At the RPBE at r2SCAN's lattice level, a pair made of an interstitial hydrogen atom and a lithium substitutional on aluminum in AlN (charge state -1, C_3v symmetry) shows a bond length H-N (at the defect) of 1.017 Å, a distance H···N (to the nearest acceptor that the defect's H faces) of 2.534 Å and a bond length Li-H (at the defect) of 1.742 Å.